Computed values

(101) surface of ZnF2, reaction Zn* + F* + Hacac(g) → Zn(acac)* + HF(g) at a top Zn atom (originally bonded to 5 F), 1.32 nm² cell by ωB97M-V//r2SCAN+rVV10 (remark: not checked against measurements) -> reaction energy of the ligand uptake step -0.51 eV
pristine bixbyite In2O3(111) surface, reaction In(SCH3)* + CH3SH(g) → In(SCH3)2* + H* (on O) at a top In atom (originally bonded to 5 O), 1.78 nm² cell by r2SCAN+rVV10 (remark: not checked against measurements; a state may be metastable) -> reaction energy of the ligand uptake step -1.12 eV
β-ZrF4(100) carrying one extra ZrF4 formula unit, reaction Zr* + en(g) → Zr(en)* (en = ethylenediamine) at the added Zr atom (originally bonded to 6 F), 1.54 nm² cell by rev-vdW-DF2//r2SCAN+rVV10 (remark: not checked against measurements) -> reaction energy of the ligand uptake step -2.88 eV
bare rutile GeO2(110), reaction Ge* + Hacac(g) → Ge(acac)* + H* (on O) at a top Ge atom (originally bonded to 5 O), 1.43 nm² cell by ωB97M-V//r2SCAN+rVV10 (remark: not checked against measurements; sensitive to the slab's thickness) -> reaction energy of the ligand uptake step -2.87 eV
(110) surface of CoF2, reaction Co(CH3)* + F* + CH4(g) → Co(CH3)2* + HF(g) at a top Co atom (originally bonded to 5 F), 1.25 nm² cell by r2SCAN+rVV10 (remark: not checked against measurements) -> reaction energy of the ligand uptake step 2.85 eV
F-covered monoclinic ZrO2(-111), 18.0 F atoms/nm², reaction Zr* + CH3CN(g) → Zr(CH3CN)* at a top Zr atom (originally bonded to 6 F; already out on the surface, 6.4 Å from its lattice site), in a rebuilt form of the surface, 1.33 nm² cell by r2SCAN+rVV10 (remark: not checked against measurements; includes a rearrangement of the surface; the surface has many rebuilt forms, and lower ones may exist; the surface is metastable, as it has a lower form) -> reaction energy of the ligand uptake step -1.51 eV
β-ZrF4(100) carrying one extra ZrF4 formula unit, reaction ZrH2* + F* + H2(g) → ZrH3* + HF(g) at the added Zr atom (originally bonded to 6 F), 1.54 nm² cell by rev-vdW-DF2//r2SCAN+rVV10 (remark: not checked against measurements) -> reaction energy of the ligand uptake step 1.92 eV
AlF3 (amorphous), reaction Al* + TMEDA(g) → Al(TMEDA)* (TMEDA = tetramethylethylenediamine) at a top Al atom (originally bonded to 5 F), 1.39 nm² cell by HSE06-D3(BJ)//r2SCAN+rVV10 (remark: not checked against measurements; a state may be metastable; one site of one small amorphous model) -> reaction energy of the ligand uptake step -1.97 eV
fluorinated α-Al2O3(0001) with 15.3 F/nm², reaction Al(acnac)2* + F* + Hacnac(g) → Al(acnac)3* + HF(g) (acnac = 4-iminopent-2-en-2-olate) at a top Al atom (originally bonded to 3 O and 3 F), 1.37 nm² cell by ωB97M-V//r2SCAN+rVV10 (remark: not checked against measurements; a state may be metastable; crowded by its periodic images) -> reaction energy of the ligand uptake step 0.83 eV
(111) surface of CaF2, reaction Ca* + F* + Ga(NMe2)3(g) → Ca(NMe2)* + GaF(NMe2)2(g) at a top Ca atom (originally bonded to 7 F), 1.52 nm² cell by RPBE//r2SCAN+rVV10 (remark: not checked against measurements) -> reaction energy of the ligand uptake step 1.75 eV
(0001) surface of GaN with an Cl : top-Ga ratio of 3 : 4, reaction Ga* + Cl* + HNMe2(g) → Ga(NMe2)* + HCl(g) at a top Ga atom (originally bonded to 3 N and 2 Cl), 1.05 nm² cell by RPBE//r2SCAN+rVV10 (remark: not checked against measurements; the polar slab has an unscreened field) -> reaction energy of the ligand uptake step 2.03 eV
(001) surface of SnF4, reaction Sn(NH3)* + NH3(g) → Sn(NH3)2* at a top Sn atom (originally bonded to 6 F), 1.65 nm² cell by r2SCAN+rVV10 (remark: not checked against measurements) -> reaction energy of the ligand uptake step -1.03 eV
(111) crystal plane of beta-phase PbF2, as a surface, reaction PbH* + F* + SiH4(g) → PbH2* + SiH3F(g) at a top Pb atom (originally bonded to 7 F), 1.35 nm² cell by HSE06-D3(BJ)//r2SCAN+rVV10 (remark: not checked against measurements; a state may be metastable; may include a rearrangement of the surface) -> reaction energy of the ligand uptake step 0.20 eV
MnCl2(10-14), reaction Mn* + Cl* + H2(g) → MnH* + HCl(g) at a top Mn atom (originally bonded to 5 Cl), 1.58 nm² cell by HSE06-D3(BJ)//r2SCAN+rVV10 (remark: not checked against measurements) -> reaction energy of the ligand uptake step 1.96 eV
clean anatase TiO2(101), reaction Ti(dmae)* + Hdmae(g) → Ti(dmae)2* + H* (on O) (dmae = 2-dimethylaminoethoxide) at a top Ti atom (originally bonded to 5 O), 1.55 nm² cell by rev-vdW-DF2//r2SCAN+rVV10 (remark: not checked against measurements; crowded by its periodic images) -> reaction energy of the ligand uptake step -1.15 eV
GaF3(01-12) (6-fold coordinated site), reaction Ga* + F* + HNMe2(g) → Ga(NMe2)* + HF(g) at a top Ga atom (originally bonded to 6 F), 2.01 nm² cell by RPBE//r2SCAN+rVV10 (remark: not checked against measurements; a state may be metastable) -> reaction energy of the ligand uptake step 0.93 eV
MgF2(110), reaction Mg* + en(g) → Mg(en)* (en = ethylenediamine) at a top Mg atom (originally bonded to 5 F), 1.58 nm² cell by RPBE//r2SCAN+rVV10 (remark: not checked against measurements) -> reaction energy of the ligand uptake step -1.45 eV
bare bixbyite Sc2O3(111), reaction Sc(CH3COO)2* + CH3COOH(g) → Sc(CH3COO)3* + H* (on O) at a top Sc atom (originally bonded to 5 O), 1.67 nm² cell by RPBE//r2SCAN+rVV10 (remark: not checked against measurements; a state may be metastable) -> reaction energy of the ligand uptake step -0.47 eV
unfunctionalized hexagonal La2O3(0001), reaction La(acnac)* + Hacnac(g) → La(acnac)2* + H* (on O) (acnac = 4-iminopent-2-en-2-olate) at a top La atom (originally bonded to 6 O), 1.20 nm² cell by r2SCAN+rVV10 (remark: not checked against measurements; crowded by its periodic images) -> reaction energy of the ligand uptake step -1.78 eV
amorphous HfOF2, reaction Hf(NMe2)2* + F* + Ga(NMe2)3(g) → Hf(NMe2)3* + GaF(NMe2)2(g) at a top Hf atom (originally bonded to 6 F), 1.39 nm² cell by HSE06-D3(BJ)//r2SCAN+rVV10 (remark: not checked against measurements; one site of one small amorphous model) -> reaction energy of the ligand uptake step 0.42 eV